We ran r²SCAN+rVV10 on wurtzite ZnO with Be on 50% of the cation sites (stress-free, one quasi-random Zn24Be24O48 cell, single domain) (remark: this method missed its lab check; functionals disagree widely) and found that its piezoelectric coefficient d33 is 4.7 pm/V and its thin-film piezoelectric coefficient d33,f along c, substrate-clamped is 2.50 pm/V.

When wurtzite AlN with Hf on 6.25% of the cation sites and compensating vacancies on 2.08% of the cation sites (stress-free, one quasi-random Al44Hf3N48 cell, single domain) is calculated with DFT (PBEsol) (remark: the same calculation in r2SCAN+rVV10 missed its lab check), the piezoelectric coefficient d33 is 8.4 pm/V, the piezoelectric coefficient d31 is -3.2 pm/V, the piezoelectric coefficient d15 is -3.4 pm/V and the thin-film piezoelectric coefficient d33,f along c, substrate-clamped is 6.04 pm/V.

When Pca2₁ Hf0.5Zr0.5O2 with 3.12% Zn on cation sites, compensated by vacancies on 1.56% of O sites (no applied stress, random alloy modelled by one Zr16Hf15ZnO63 SQS, single-domain, axis convention: 1 the longest axis, 3 parallel to P on the fluorite-referenced branch) is calculated with DFT (PBEsol) (remark: not checked against measurements), the piezoelectric coefficient d33 is -1.9 pm/V, the piezoelectric coefficient d31 is -2.5 pm/V, the piezoelectric coefficient d32 is -2.8 pm/V, the piezoelectric coefficient d15 is -2.6 pm/V, the piezoelectric coefficient d24 is 8.8 pm/V and the thin-film piezoelectric coefficient d33,f along c, substrate-clamped is -3.55 pm/V.

When polar orthorhombic (Pca21) HfO2 with Y on 6.25% of the cation sites, compensating vacancies on 1.56% of the O sites and uncompensated vacancies on 1.56% of the O sites (stress-free, one quasi-random Hf30Y2O62 cell, single domain, axis 1 the long one and 3 along the polarization as counted from fluorite) is calculated with r²SCAN+rVV10 (remark: not checked against measurements), the piezoelectric coefficient d33 is -2.6 pm/V, the piezoelectric coefficient d31 is -1.7 pm/V, the piezoelectric coefficient d32 is -1.9 pm/V, the piezoelectric coefficient d15 is -1.9 pm/V, the piezoelectric coefficient d24 is 7.1 pm/V and the thin-film piezoelectric coefficient d33,f along c, substrate-clamped is -3.74 pm/V.